First-principles data

clean CoSi2(111) surface with Si–Co–Si trilayer termination, surface Co atom (bonded to 7 Si, and to C of the adsorbate; 0.3 Å below the adsorbate-free surface's top heavy atom) beside reacted W(CO)6 (split into C5O5W (on Co and Si) and CO (on Co)), θ = 0.91 nm⁻²; r2SCAN+rVV10 (remark: other products may be lower); shortest Co–Si bond 2.31 Å; longest Co–Si bond length 2.58 Å; Co–C bond length to the adsorbate 1.73 Å